First-principles data

Compound & Case & Method & Remark & IAO partial charge on Si in the ground state [e] \\
\hline
SiO2/4H-SiC structure with polar interfaces & Si atom (bonded to 2 O at 1.57 to 1.58 Å and 1 C at 1.78 Å; 2.0 Å from the defect's centre; 1.0 Å into the amorphous SiO2 from the interface at the C face (000-1) of 4H-SiC) at an O vacancy (charge +2; 1.7 Å into the amorphous SiO2 from the interface at the C face (000-1) of 4H-SiC) in a stack & HSE06 & one small model of the interface & 1.65 \\
SiO2 on Si(001) under 1.5% biaxial tension & Si atom (bonded to 1 H at 1.60 Å and 3 Si at 2.35 to 2.36 Å; bonded to the added H; 8.5 Å into the Si from the interface) at interstitial H (charge +1; 8.2 Å into the Si from the interface) in a stack & HSE06 & one small model of the interface & 0.23 \\
HfSiO4/Si(001) interface & Si atom (bonded to 3 Si at 2.35 to 2.39 Å; 0.0 Å from the defect's centre; 0.3 Å into the Si from the interface) at a Si dangling bond (backed by three Si) (charge -1; 0.3 Å into the Si from the interface) in a stack & HSE06 & one small model of the interface & -0.29 \\
a-HfO2/a-SiO2 stack & Si atom (bonded to 3 O at 1.65 to 1.74 Å and 1 Ti at 2.61 Å; bonded to the added Ti; 1.3 Å into the amorphous SiO2 from the interface) at Ti on Hf's site (charge -4; spin moment 2 μB; at the interface) in a stack & HSE06 & one small model of the interface; includes a wider rearrangement of the stack; atoms move off their sites & 0.96 \\